Calculated properties

At the DFT-HSE06 level, AlSi23C23N (P3m1) shows a calculated band gap of 2.1 eV.